DFT results

crystal; method; remark; result; measured
interface of LaGaxSc1−xO3 (x = 0.25) with BaxCa1−xSnO3 (x = 0.5) on a (001) PrScO3 substrate; a dielectric-dependent hybrid with spin–orbit coupling; -; "hole barrier from the first layer into the second layer 0.718 eV; calculated band gap of the first layer 6.370 eV; calculated band gap of the second layer 4.037 eV"; -
interface of HgxMg1−xSe (x = 0.3125) with InP on a (110) InP substrate; HSE06 with spin–orbit coupling; -; "hole barrier from the first layer into the second layer -0.555 eV; calculated band gap of the first layer 1.898 eV; calculated band gap of the second layer 1.384 eV"; -
interface of MgSe1−xTex (x = 0.4375) with GaSb on a (110) GaSb substrate; HSE06 with spin–orbit coupling; -; "hole barrier from the first layer into the second layer -1.862 eV; calculated band gap of the first layer 2.877 eV; calculated band gap of the second layer 0.593 eV"; -
NaNb0.5Sb0.5O3/BiAlO3 on NaNb0.5Sb0.5O3(001); a dielectric-dependent hybrid with spin–orbit coupling; -; "hole barrier from the first layer into the second layer -0.948 eV; calculated band gap of the first layer 4.894 eV; calculated band gap of the second layer 2.880 eV"; -
interface of CaZrO3 with PbTiO3 on a (001) CaZrO3 substrate; a dielectric-dependent hybrid with spin–orbit coupling; -; "hole barrier from the first layer into the second layer -1.537 eV; calculated band gap of the first layer 6.155 eV; calculated band gap of the second layer 2.338 eV"; -
SrSn0.75Ti0.25O3/PbTiO3 on SrSn0.75Ti0.25O3(001); a dielectric-dependent hybrid with spin–orbit coupling; -; "hole barrier from the first layer into the second layer -1.528 eV; calculated band gap of the first layer 5.160 eV; calculated band gap of the second layer 2.335 eV"; -
interface of InxAl1−xN (x = 0.375) with InxGa1−xN (x = 0.375) on a (0001) In0.375Ga0.625N substrate; HSE06 with spin–orbit coupling; this method failed a lab check: barrier for holes; hole barrier from the first layer into the second layer -0.329 eV; -
interface of Ba0.5Sr0.5Zr0.75Hf0.25O3 with Ba0.5Ca0.5Zr0.75Ge0.25O3 on a (001) Ba0.5Sr0.5Zr0.75Hf0.25O3 substrate; a dielectric-dependent hybrid with spin–orbit coupling; -; "hole barrier from the first layer into the second layer -0.050 eV; calculated band gap of the first layer 5.609 eV; calculated band gap of the second layer 5.665 eV"; -
interface of InxAl1−xN (x = 0.0625) with AlxGa1−xN (x = 0.4375) on a (0001) AlN substrate; HSE06 with spin–orbit coupling; this method failed a lab check: barrier for holes; hole barrier from the first layer into the second layer -0.285 eV; -
interface of PbHfxTi1−xO3 (x = 0.25) with NaNbO3 on a (001) NaNbO3 substrate; a dielectric-dependent hybrid with spin–orbit coupling; -; "hole barrier from the first layer into the second layer 1.313 eV; calculated band gap of the first layer 2.401 eV; calculated band gap of the second layer 3.531 eV"; -
interface of BaSnO3 with SrxPb1−xHfO3 (x = 0.5) on a (001) Sr0.5Pb0.5HfO3 substrate; a dielectric-dependent hybrid with spin–orbit coupling; -; "hole barrier from the first layer into the second layer -1.280 eV; calculated band gap of the first layer 3.194 eV; calculated band gap of the second layer 4.271 eV"; -
interface of AlAs with ZnxMg1−xS (x = 0.1875) on a (110) Ge substrate; HSE06 with spin–orbit coupling; -; "hole barrier from the first layer into the second layer 2.021 eV; calculated band gap of the first layer 1.967 eV; calculated band gap of the second layer 4.110 eV"; -
interface of GaSb with CdSe1−xTex (x = 0.0625) on a (110) ZnTe substrate; HSE06 with spin–orbit coupling; -; "hole barrier from the first layer into the second layer 1.357 eV; calculated band gap of the first layer 0.618 eV; calculated band gap of the second layer 1.298 eV"; -
interface of Al0.875Ga0.125As0.9375P0.0625 with Si1−xGex (x = 0.96875) on a (110) Ge substrate; HSE06 with spin–orbit coupling; -; "hole barrier from the first layer into the second layer -1.191 eV; calculated band gap of the first layer 1.982 eV; calculated band gap of the second layer 0.724 eV"; -
SrSnO3/KNb0.25Sb0.75O3 on SrSnO3(001); a dielectric-dependent hybrid with spin–orbit coupling; -; "hole barrier from the first layer into the second layer -0.215 eV; calculated band gap of the first layer 4.281 eV; calculated band gap of the second layer 2.685 eV"; -
interface of SrZrxSn1−xO3 (x = 0.5) with Ba0.5Ca0.5Hf0.75Ge0.25O3 on a (001) LaInO3 substrate; a dielectric-dependent hybrid with spin–orbit coupling; -; "hole barrier from the first layer into the second layer -0.180 eV; calculated band gap of the first layer 6.471 eV; calculated band gap of the second layer 5.777 eV"; -
interface of Sr0.5Pb0.5Zr0.75Sn0.25O3 with BaxSr1−xZrO3 (x = 0.5) on a (001) Sr0.5Pb0.5Zr0.75Sn0.25O3 substrate; a dielectric-dependent hybrid with spin–orbit coupling; -; "hole barrier from the first layer into the second layer 1.145 eV; calculated band gap of the first layer 4.372 eV; calculated band gap of the second layer 5.487 eV"; -
AlAs/Ge on GaAs(110); HSE06 with spin–orbit coupling; -; "hole barrier from the first layer into the second layer -1.258 eV; calculated band gap of the first layer 1.969 eV; calculated band gap of the second layer 0.711 eV"; the interface of Ge with AlAs: valence band offset 0.95 eV (in size, amorphous Ge deposited on AlAs(110), photoemission)
interface of SrSnxTi1−xO3 (x = 0.25) with La0.5Bi0.5Ga0.75Sc0.25O3 on a (001) NdGaO3 substrate; a dielectric-dependent hybrid with spin–orbit coupling; -; "hole barrier from the first layer into the second layer -0.904 eV; calculated band gap of the first layer 3.898 eV; calculated band gap of the second layer 3.860 eV"; -
interface of GaN with AlxGa1−xN (x = 0.1875) on a (0001) GaN substrate; HSE06 with spin–orbit coupling; this method failed a lab check: barrier for holes; hole barrier from the first layer into the second layer 0.148 eV; -
β-Al0.25Ga1.75O3/β-Al0.75Ga1.25O3 on β-Al0.25Ga1.75O3(001); a dielectric-dependent hybrid with spin–orbit coupling; this method failed a lab check: barrier for holes; hole barrier from the first layer into the second layer 0.061 eV; -
Sr0.5Ca0.5TiO3/NaTaO3 on Sr0.5Ca0.5TiO3(001); a dielectric-dependent hybrid with spin–orbit coupling; -; "hole barrier from the first layer into the second layer 0.612 eV; calculated band gap of the first layer 3.646 eV; calculated band gap of the second layer 4.487 eV"; -
interface of β-Al1.25In0.25Ga0.5O3 with β-(InxGa1−x)2O3 (x = 0.125) on a (−201) β-AlIn0.25Ga0.75O3 substrate; a dielectric-dependent hybrid with spin–orbit coupling; this method failed a lab check: barrier for holes; hole barrier from the first layer into the second layer -0.287 eV; -
β-Al1.5In0.25Ga0.25O3/β-Al1.25In0.25Ga0.5O3 on β-Ga2O3(010); a dielectric-dependent hybrid with spin–orbit coupling; this method failed a lab check: barrier for holes; hole barrier from the first layer into the second layer -0.047 eV; -
La0.5Bi0.5Al0.5Lu0.5O3/BaTiO3 on BaTiO3(001); a dielectric-dependent hybrid with spin–orbit coupling; -; "hole barrier from the first layer into the second layer 0.681 eV; calculated band gap of the first layer 3.693 eV; calculated band gap of the second layer 3.187 eV"; -
interface of KNbO3 with BaxPb1−xTiO3 (x = 0.5) on a (001) Ba0.5Pb0.5TiO3 substrate; a dielectric-dependent hybrid with spin–orbit coupling; -; "hole barrier from the first layer into the second layer -0.760 eV; calculated band gap of the first layer 2.929 eV; calculated band gap of the second layer 2.553 eV"; -
interface of LaGaxSc1−xO3 (x = 0.5) with KTaxNb1−xO3 (x = 0.75) on a (001) SrTiO3 substrate; a dielectric-dependent hybrid with spin–orbit coupling; -; "hole barrier from the first layer into the second layer 0.141 eV; calculated band gap of the first layer 6.711 eV; calculated band gap of the second layer 3.551 eV"; -
interface of β-Al0.75In0.5Ga0.75O3 with β-Ga2O3 on a (−201) β-Al0.75In0.5Ga0.75O3 substrate; a dielectric-dependent hybrid with spin–orbit coupling; this method failed a lab check: barrier for holes; hole barrier from the first layer into the second layer 0.195 eV; -
Al0.5625Ga0.4375P0.6875Sb0.3125/Si0.09375Ge0.90625 on Ge(110); HSE06 with spin–orbit coupling; -; "hole barrier from the first layer into the second layer -0.632 eV; calculated band gap of the first layer 1.484 eV; calculated band gap of the second layer 0.749 eV"; -
interface of BaxSr1−xTiO3 (x = 0.5) with PbSnxTi1−xO3 (x = 0.5) on a (001) SrTiO3 substrate; a dielectric-dependent hybrid with spin–orbit coupling; -; "hole barrier from the first layer into the second layer -0.611 eV; calculated band gap of the first layer 3.300 eV; calculated band gap of the second layer 3.077 eV"; -
interface of PbZrO3 with Ba0.5Sr0.5Zr0.75Sn0.25O3 on a (001) BaSnO3 substrate; a dielectric-dependent hybrid with spin–orbit coupling; -; "hole barrier from the first layer into the second layer 1.226 eV; calculated band gap of the first layer 3.521 eV; calculated band gap of the second layer 5.966 eV"; -
interface of SrxPb1−xTiO3 (x = 0.5) with KNbO3 on a (001) KNbO3 substrate; a dielectric-dependent hybrid with spin–orbit coupling; -; "hole barrier from the first layer into the second layer 0.820 eV; calculated band gap of the first layer 2.622 eV; calculated band gap of the second layer 2.889 eV"; -